First-principles data

Br-segregated Mo(001)/TiN(001) coincidence interface, most stable site, one solute atom per 0.79 nm², matched at 8:9 surface cells, rotated by 45°, TiN strained by -0.7% and -0.7%
functional: DFT-r2SCAN
remark: an idealized interface, with no sites tried inside the TiN
shortest Br-Ti distance from the solute: 2.60 Å
shortest Br-Mo distance from the solute: 2.82 Å
shortest Br-N distance from the solute: 3.13 Å
Bader charge of the Br solute: -0.71 e
Voronoi volume of the Br solute: 17.6 Å³

alpha-quartz silicon(IV) oxide (P3₂21), As–Al complex (AsSi–AlSi), net spin 1 μB at charge +1 and 0 μB at charge 0
functional: HISS
remark: the carrier changes its orbital on the way; from an extrapolated curve; such barriers missed their lab check, and real ones can be far lower
classical capture barrier from the configuration-coordinate curves (hole capture at charge 0): 0.03 eV

single La impurity atom in glassy SiOₓ with x = 1.75, charge +1, mean over cells' lowest sites
functional: DFT-r2SCAN
remark: this method missed its lab check; the glass is a bond-switching model
distance from La to its nearest atom: 2.13 Å

adsorbate-free Cu (111) facet, N atom (bonded to 2 C and Ge, and to Cu of the surface) of intact adsorbed Ge(NMe2)4, coverage 1.14 per nm²
functional: r2SCAN ΔSCF on r2SCAN+rVV10 geometries
remark: not checked against measurements
initial-state part of the N 1s shift (relative to N bonded to 2 C and Ge in gaseous Ge(NMe2)4, after adding the adsorbate-free surface's work function): 2.75 eV

a-In–Ga–Zn–O with cation ratio In:Ga:Zn = 2:1:2, Zn atom (bonded to 5 O at 1.96 to 2.17 Å), defect-free, quenched sample 7
functional: LAK on r2SCAN geometries
remark: such values missed their lab check; a learned potential made the glass
quadrupole coupling C_Q of ⁶⁷Zn: -8.5 MHz

ferroelectric orthorhombic hafnium(IV) oxide, N–Al complex (NO–AlHf), charge -1, spin 1/2, on the O site with 3 Hf at a mean 2.10 Å, about C1 symmetry, nucleus: O with 3 Hf at 2.02 to 2.16 Å, 2.69 Å from the atom with the most spin
functional: DFT-HSE06
remark: the electron may be partly the host's own
isotropic ¹⁷O hyperfine coupling a: -14.7 MHz
axial ¹⁷O hyperfine coupling b (A∥ = a + 2b): -6.96 MHz
quadrupole coupling eQVzz/h of ¹⁷O: 1.68 MHz
field-gradient asymmetry η: 0.56
net spin on the atom (in its Voronoi cell): 0.041 electrons
net s spin on the atom (in its PAW sphere): 0.002 electrons

the reaction SiF3N(CH3)2* → SiF2N(CH3)2* + F* on Si-terminated HfSi(210) (axes b < c < a)
functional: r2SCAN+rVV10//rev-vdW-DF2
remark: the same calculation in rev-vdW-DF2 missed its lab check; the barrier may be too low, as DFT didn't follow the whole path; DFT didn't follow the whole path
activation barrier from the adsorbed reactant: 0.31 eV
energy of the transition state relative to the gas-phase reactant: -0.74 eV

amorphous In-Ga-O with In:Ga = 1:2, O atom (bonded to 1 In and 2 Ga; 3.90 Å from the defect) at interstitial H (charge -1; as a hydroxyl; nearest metals Ga at 2.4 Å, In at 2.7 Å, Ga at 2.8 Å, Ga at 3.1 Å and Ga at 3.2 Å)
functional: HSE06 on r2SCAN geometries
remark: such values missed their lab check; a learned potential made the glass; metals trap two of the electrons, and in HSE06 such forms are almost never as stable as charge +1; includes a lasting rearrangement of the glass
quadrupole coupling C_Q of ¹⁷O: 6.20 MHz

reaction ScCp2Cl* → ScCpCl* + (Cp)* on Al/Sc-terminated Al3Sc(111) precovered with 2.5 (Cp) per nm², 2.03 nm² cell
functional: harmonic transition-state theory on optB88-vdW//rev-vdW-DF2
remark: the same calculation in rev-vdW-DF2 missed its lab check on clean surfaces' barriers; the path may rise further; a lower path may have been missed; only an estimate, as no saddle converged; may be too fast, as any rise to the separated fragments isn't counted; DFT didn't follow the whole path
log10 of the reaction probability per collision from the gas (300 °C, if the layer doesn't block it): -5.0

a bilayer of H-WSTe (S-W-Te from the bottom) midway between AbA BcB and AbA CaC stacking, sites lettered from the bottom, anions in capitals
functional: HSE06-D3(BJ) on r2SCAN+rVV10 geometries
remark: not checked against measurements
electrostatic potential step (vacuum above minus below): 2883.4 mV

Ir(100) + 0.9 F/nm² (adsorbed on the bare surface), reaction HF(g) → F(surface) + 1/2 H2(g), 1.18 nm² cell
functional: r2SCAN+rVV10
remark: this method missed its lab check
mean reaction energy (from zero up to this coverage): -0.16 eV

cubic Al (aluminium) (Fm3̄m), random substitution of aluminum by rhodium, 12.0 per 100 lattice sites
functional: r2SCAN on PBEsol geometries
rough share of the projected density of states at the Fermi level (on Al): 52 %
rough share of the projected density of states at the Fermi level (on Rh): 48 %

hexagonal Ge₃N₄ (trigermanium tetranitride) (P6₃/m), β-Si3N4-type structure, in tension along [10-10], other stresses relaxed
functional: HSE06 on r2SCAN geometries
remark: the same calculation in r2SCAN missed its lab check
ideal tensile strength (estimated at r2SCAN's peak strain): 47.4 GPa

5-fold site on the CrF₃(011̄2) surface, reaction Cr* + 3 F* + CH4(g) → Cr vacancy + CrF2(CH3)(g) + HF(g) at a top Cr atom (originally bonded to 5 F), 1.27 nm² cell
functional: HSE06-D3(BJ)//r2SCAN+rVV10
remark: r2SCAN+rVV10 missed its lab check on which materials etch; includes a rearrangement of the surface
overall reaction energy per atom removed: 7.25 eV

PH₃ on an otherwise clean Nb(110) surface, coverage 0.81 per nm², intact
functional: vdW-DF2
remark: partly dissociated, with a bond stretched by over 18%; at best metastable, as a reacted form is lower in r2SCAN+rVV10
shortest bond from adsorbate P to surface Nb: 2.54 Å

P-3m1 hexagonal La₂O₃ (0001) film, free-standing, 6 cation layers, indexed on a 3.9 × 3.9 × 6.1 Å cell, 2×2 cell, bare, doped with 2 Sr for La and 1 O vacancy per 53 Å² cell, dopants in the outermost cation layer
functional: one-shot HSE06 on r2SCAN+rVV10 orbitals and geometries
remark: the same calculation in r2SCAN+rVV10 missed its lab check
segregation energy from the film's middle (negative if favorable): -0.151 eV per Sr

bare β-Si3N4(0001), B atom (bonded to 4 H and B; 2.9 Å above the adsorbate-free surface's top heavy atom) of intact adsorbed B2H6, coverage 0.67 per nm²
functional: r2SCAN on r2SCAN+rVV10 geometries
remark: the surface is metastable, as it has a lower form; at best metastable, as a reacted form is lower
Bader charge of B (ground state): 1.81 e
Bader charge of B (with the core hole, counting its charge): -0.14 e
adsorbate's gain of Bader electrons with the core hole (which overstates the charge transfer): 0.28

a Si dangling bond (backed by one Ge, one O and one Si) near the interface of HfO2/SiO2 on Si0.75Ge0.25(001) strained to Si, 0.6 Å into the Si0.75Ge0.25 from interface 1, the upper (001) face of Si0.75Ge0.25 against SiO2, total charge 0, reaction: Si• + H2O → Si-OH + H
functional: LC-ωPBE
remark: one path at one site in one model; the released atom ends up bonded, not free; an end point may not be fully relaxed; the path dips below its start; not checked against measurements
energy of the initial state relative to the neutral dangling bond alone and H2O in the gas: 0.07 eV

monoclinic zirconium(IV) oxide, Hf–Al complex (HfZr–AlZr), charge 0, spin 1/2, about C1 symmetry, nucleus: Al with 6 O at 1.85 to 2.11 Å, part of the defect, 2.11 Å from the atom with the most spin
functional: PBEsol on HSE06 geometries
remark: a lower, rearranged state exists
quadrupole coupling eQVzz/h of ²⁷Al: 5.47 MHz
net spin on the atom (in its Voronoi cell): -0.007 electrons

hexagonal V₂AlC (vanadium aluminium carbide) (P6₃/mmc), La diffusion via vacancies, on Al's site, paired with a vacancy of Al
functional: DFT-r2SCAN
magnetic moment of La (in the lowest state): 0 μB
relaxation volume (in the lowest state): 11.2 Å³
shortest La-V distance (in the lowest state): 2.45 Å
shortest La-Al distance (in the lowest state): 2.90 Å

the gas-phase ligand exchange Ta(N(CH3)2)5 + AlH(CH3)2 → TaH(N(CH3)2)4 + Al(N(CH3)2)(CH3)2
functional: PW6B95-D3(BJ)//ωB97X-D3(BJ)
remark: not checked against measurements
transition-state enthalpy at 298 K (relative to the separated reactants, singlet path, step 2 of 2): -131.5 kJ/mol

nitrogen dangling bond (backed by two gallium atoms and one aluminum atom) with added fluorine near the interface of Al₀.₂₅Ga₀.₇₅N(0001) with Al₂O₃, 1.3 Å into the Al0.25Ga0.75N from interface 2, the N face, (000-1), of Al0.25Ga0.75N against Al2O3
functional: DFT-r2SCAN
remark: one site in one model; the site was built around H, so may be tight; a lower structure may be missing; not checked against measurements
binding energy (positive if bound) relative to a free F atom (charge 0 before and after): 2.49 eV
binding energy (positive if bound) relative to a free F atom (Fermi level at the VBM of Al0.25Ga0.75N): 2.49 eV

Ga3AlP4 (P-43m), Sb on Ga's site, an ordered alloy
functional: DFT-HSE06
emission width at 300 K (electron capture at charge +2): 0.29 eV

the transition state for diffusion of P into the Ru(10-10) surface, 1.4 P atoms/nm², between its most stable site on the surface and that 2.15 to 4.3 Å deep
functional: rev-vdW-DF2
remark: the saddle leads to a state with a displaced host atom
largest displacement of a host atom: 0.89 Å
strain energy of the host lattice: 4.08 eV

wurtzite AlN alloyed with Sr and Hf at 4.17% and 4.17% of the cation sites, respectively, stress-free, one quasi-random Al44Sr2Hf2N48 cell, lowest unconstrained path found for polarization reversal in 48 formula units
functional: DFT-r2SCAN
remark: not checked against measurements
switching barrier: 74.1 meV per formula unit

hexagonal gallium mononitride, F–Sn complex (Fᵢ–Sn_{Ga}), charge 0, Cs symmetry, local vibrational mode: the highest of 6, mostly of atoms other than the defect's F
functional: HSE06 at r2SCAN's lattice
harmonic wavenumber: 814 cm-1

magnesium aluminium oxide spinel, Si interstitial (Siᵢ)
functional: DFT-HSE06
remark: a lower state may be missing; the host's gap may be too narrow; this method missed its lab check
transition level above valence band (+2/0): 5.35 eV
transition level below conduction band (+2/0): 1.84 eV
transition level above valence band (0/-1): 5.94 eV
transition level below conduction band (0/-1): 1.24 eV
transition level above valence band (-1/-2): 6.27 eV
transition level below conduction band (-1/-2): 0.92 eV

cubic BN (boron nitride) (F4̄3m), Al interstitial (Alᵢ), charge +1, no free-carrier scattering
functional: HSE06 (partly with r2SCAN force constants) + T-matrix and Boltzmann transport
remark: the same calculation in r2SCAN missed its lab check on dopants that give free carriers; the defect's scattering is probably a little low; from a small supercell, whose images affect the defect strongly
threshold defect concentration (lowering the lattice thermal conductivity at 300 K by 10%): 1.5e+18 cm⁻³
threshold defect concentration (lowering the lattice thermal conductivity at 300 K by 50%): 2.3e+19 cm⁻³

C-type yttrium sesquioxide, Ca–Al complex (CaY–AlY), charge 0, spin 1/2, on the Y site with 6 O at a mean 2.28 Å and the Y site with 6 O at a mean 2.28 Å, about C1 symmetry, nucleus: Y with 6 O at 2.22 to 2.40 Å, 2.22 Å from the atom with the most spin
functional: DFT-HSE06
remark: a lower, rearranged state exists
net spin on the atom (in its Voronoi cell): -0.014 electrons
net s spin on the atom (in its PAW sphere): -0.002 electrons
net p spin on the atom (in its PAW sphere): -0.008 electrons
net d spin on the atom (in its PAW sphere): -0.016 electrons

CH₃ on Si-terminated tetragonal MoSi₂(112) with 16.9 preadsorbed F atoms per nm², 1.24 nm² cell
functional: optB88-vdW//rev-vdW-DF2
remark: the same calculation in rev-vdW-DF2 missed its lab check on clean surfaces; the surface itself rearranges; the layer rearranges into a higher form than its reference, and a lower one may exist; the layer has a lower arrangement that the search missed; may include a further rebuilding of the surface
adsorption energy (negative if bound): -1.88 eV
change in adsorption energy from the clean surface (positive if weaker): 0.94 eV

bare Si(111), with adatoms and rest atoms (2×2), Cl atom (in CH3AlCl; bonded to Al, and to Si of the surface) of reacted AlMe2Cl (split into CH3AlCl (on Si) and CH3 (on Si)), coverage 0.65 per nm²
functional: PBEsol ΔSCF on r2SCAN+rVV10 geometries
remark: its lab check passed, but had no case like this; the real surface's full reconstruction is left out; other products may be lower
core-level Cl 2p3/2 binding energy (from the vacuum level of the adsorbate-free surface, calibrated to one measured line): 204.63 eV

wurtzite beryllium monoxide (P6₃mc), O-site B (BO), charge -3
functional: DFT-PBEsol
distance from B to Be (the 6th nearest Be): 1.99 Å
stretching force constant between B and Be (the 6th nearest Be): 1.1 eV/Å²